Calculated properties

| formula | system | theory | remark | segregation energy from the film center, negative if favorable [eV per Sm] |
|---|---|---|---|---|
| freestanding (001)-oriented monoclinic Hf<sub>0.5</sub>Zr<sub>0.5</sub>O<sub>2</sub> (P21/c) thin film with a thickness of 6 cation layers | Hf and Zr in alternate planes, 2×1 cell, bare, doped with 2 Sm for Hf and 1 O vacancy per 53 Å² cell, dopants in the outermost cation layer at the face with the lower vacuum level before doping | one-shot HSE06 on r2SCAN+rVV10 orbitals and geometries | the same calculation in r2SCAN+rVV10 missed its lab check; includes a rearrangement of a face with the dopants in the middle | -0.823 |
| freestanding (001)-oriented monoclinic ZrO<sub>2</sub> (P21/c) thin film with a thickness of 6 cation layers | 2×1 cell, bare, doped with 2 Sm for Zr and 1 O vacancy per 54 Å² cell, dopants in the outermost cation layer | PBEsol on r2SCAN+rVV10 geometries | the same calculation in r2SCAN+rVV10 missed its lab check; the doped film is only metastable with the dopants in the middle; includes a rearrangement of a face with the dopants in the middle | -0.527 |